ZrHf$_2$O$_6$ (space group P$\bar{3}$m1, trigonal), at 5 GPa
functional: r²SCAN
volume: 11 Å³/atom

PtCoGeSi (space group P4mm, tetragonal)
functional: PET-OMat-S (machine-learned potential)
volume: 14 Å³/atom

ordered InP$_{0.5}$As$_{0.25}$Sb$_{0.25}$ (space group Pm, monoclinic)
functional: r²SCAN
volume: 29 Å³/atom

PbGeSSe (space group Pmc2$_1$, orthorhombic)
functional: MACE-MPA-0 (machine-learned potential)
volume: 26 Å³/atom